Computed values

Compound  Symmetry  System  Method  Lattice parameter along the a axis [Å]  Length of lattice vector c [Å]  Mass per unit volume [g/cm^3]  Mean nearest-neighbour distance [Å]  Shortest bond length from Bi to its first coordination sphere [Å]  Longest Bi bond length in the first coordination shell [Å]
Sr2BiSbO6  R-3  at 4 GPa  r2SCAN meta-GGA  5.958  14.03  6.952  2.114  2.306  2.306